an O vacancy with added H and F near the interface of SiO2 on the polar faces of 4H-SiC (d = 0.9 Å into a-SiO2 from interface 1, 4H-SiC(0001) Si face / a-SiO2) was studied in HSE06 (remark: one site in one model; a metastable level; this method missed its lab check), where its (+2/+1) charge transition level above the VBM of 4H-SiC equals 2.30 eV.